Simulation summary

compound, symmetry, system, method, calculated Eg [eV]
orthorhombic Ti2BN, "Cmcm, no. 63", -, DFT-r2SCAN, 0.0
cubic (NH4)8Ge(TeBr6)3Br6, "Pm-3m, no. 221", start: r²SCAN, GW (G0W0@r²SCAN), 2.9
tetragonal LiMgBN2, "I-4m2, no. 119", -, DFT-HSE06, 3.8
Pb11AuSn4Te16, Cm, no spin, HSEsol, 0.0
AlAsO4, P3121, -, DFT-HSE06, 6.3
triclinic IrSb2C3O3F13, "P-1, no. 2", -, DFT-HSE06, 5.0
cubic ordered Hg0.25Cd0.75Se, "P-43m, no. 215", -, G0W0 with spin-orbit coupling, 1.0
tetragonal BaGdCuO2(BO3), "P4bm, no. 100", -, DFT-r2SCAN, 0.6